At the r²SCAN level, Fe₂Co (Cmcm) shows an average Bader volume per Fe atom of 11.3 Å³ and an average Bader volume per Co atom of 11.9 Å³.
According to r²SCAN+rVV10, La₅Sb₂AsN (P4/mmm) has an average Bader volume per La atom of 24.6 Å³, an average Bader volume per Sb atom of 44.3 Å³, an average Bader volume per As atom of 42.5 Å³ and an average Bader volume per N atom of 14.7 Å³.
At the r²SCAN+rVV10 level, niobium dioxide bromide (Pnma) shows an average Bader volume per Nb atom of 9.6 Å³, an average Bader volume per O atom of 13.1 Å³ and an average Bader volume per Br atom of 33.3 Å³.
According to r²SCAN+U, Cs₄Ag₃CuF₁₂ (Im3̄m) has an average Bader volume per Cs atom of 30.3 Å³, an average Bader volume per Ag atom of 15.5 Å³, an average Bader volume per Cu atom of 7.3 Å³ and an average Bader volume per F atom of 13.5 Å³.
At the r²SCAN+rVV10 level, K₂CuSbCl₆ (P1) shows an average Bader volume per K atom of 21.8 Å³, an average Bader volume per Cu atom of 14.4 Å³, an average Bader volume per Sb atom of 19.5 Å³ and an average Bader volume per Cl atom of 33.0 Å³.
According to r²SCAN+rVV10, PbHgI₂ (R3m) has an average Bader volume per Pb atom of 26.6 Å³, an average Bader volume per Hg atom of 46.4 Å³ and an average Bader volume per I atom of 46.7 Å³.
According to r²SCAN+rVV10, Sr₃Bi₄ (Cmcm) has an average Bader volume per Sr atom of 21.9 Å³ and an average Bader volume per Bi atom of 45.7 Å³.
At the r²SCAN level, Cs₂CdFe(CN)₆ (Fm3̄m) shows an average Bader volume per Cs atom of 42.1 Å³, an average Bader volume per Cd atom of 14.3 Å³, an average Bader volume per Fe atom of 7.8 Å³, an average Bader volume per C atom of 10.5 Å³ and an average Bader volume per N atom of 22.2 Å³.
At the r²SCAN level, HfBi (P2₁3) shows an average Bader volume per Hf atom of 18.0 Å³ and an average Bader volume per Bi atom of 29.8 Å³.
At the r²SCAN+rVV10 level, SrAl₂Se₄ (Cccm) shows an average Bader volume per Sr atom of 20.2 Å³, an average Bader volume per Al atom of 6.0 Å³ and an average Bader volume per Se atom of 37.8 Å³.
According to r²SCAN, ScInTeO6 (P-31c) has an average Bader volume per Sc atom of 8.3 Å³, an average Bader volume per In atom of 12.0 Å³, an average Bader volume per Te atom of 8.4 Å³ and an average Bader volume per O atom of 13.3 Å³.
According to r²SCAN, Bi2In4S9 (P-3c1) has an average Bader volume per Bi atom of 22.2 Å³, an average Bader volume per In atom of 15.9 Å³ and an average Bader volume per S atom of 28.1 Å³.
At the r²SCAN+rVV10 level, Sr₂ZnSbAs (P2₁/m) shows an average Bader volume per Sr atom of 21.4 Å³, an average Bader volume per Zn atom of 21.4 Å³, an average Bader volume per Sb atom of 50.7 Å³ and an average Bader volume per As atom of 38.4 Å³.
At the r²SCAN level, YNbAl₄ (F4̄3m) shows an average Bader volume per Y atom of 15.2 Å³, an average Bader volume per Nb atom of 21.3 Å³ and an average Bader volume per Al atom of 17.6 Å³.
At the r²SCAN level, Mg5In4Sn2 (Pbam) shows an average Bader volume per Mg atom of 8.3 Å³, an average Bader volume per In atom of 35.1 Å³ and an average Bader volume per Sn atom of 40.7 Å³.
At the r²SCAN level, potassium sodium niobate (Pm) shows an average Bader volume per K atom of 15.8 Å³, an average Bader volume per Na atom of 8.9 Å³, an average Bader volume per Nb atom of 9.1 Å³ and an average Bader volume per O atom of 14.1 Å³.
According to r²SCAN, SrPd₉Pt₃ (C2/m) has an average Bader volume per Sr atom of 17.0 Å³, an average Bader volume per Pd atom of 16.5 Å³ and an average Bader volume per Pt atom of 17.5 Å³.
At the r²SCAN level, YAu₄In (P4/mmm) shows an average Bader volume per Y atom of 14.0 Å³, an average Bader volume per Au atom of 22.6 Å³ and an average Bader volume per In atom of 16.8 Å³.
At the r²SCAN level, K2BiUO6 (P4/m) shows an average Bader volume per K atom of 18.2 Å³, an average Bader volume per Bi atom of 15.0 Å³, an average Bader volume per U atom of 14.1 Å³ and an average Bader volume per O atom of 15.3 Å³.
According to r²SCAN+rVV10, CeNBr (P4/nmm) has an average Bader volume per Ce atom of 17.7 Å³, an average Bader volume per N atom of 12.2 Å³ and an average Bader volume per Br atom of 31.8 Å³.
According to r²SCAN+U, CaInUCl₆ (P3̄1c) has an average Bader volume per Ca atom of 13.3 Å³, an average Bader volume per In atom of 33.5 Å³, an average Bader volume per U atom of 22.0 Å³ and an average Bader volume per Cl atom of 36.8 Å³.
At the r²SCAN level, V₆MoCr₃ (P2₁/m) shows an average Bader volume per V atom of 11.7 Å³, an average Bader volume per Mo atom of 18.4 Å³ and an average Bader volume per Cr atom of 14.1 Å³.
According to r²SCAN+rVV10, C₁₈H₁₅NO₆ (P1̄) has an average Bader volume per C atom of 8.8 Å³, an average Bader volume per H atom of 6.4 Å³, an average Bader volume per O atom of 16.1 Å³ and an average Bader volume per N atom of 7.0 Å³.
According to r²SCAN, La₂Ga₂Sn (Cmcm) has an average Bader volume per La atom of 25.7 Å³, an average Bader volume per Ga atom of 24.4 Å³ and an average Bader volume per Sn atom of 35.5 Å³.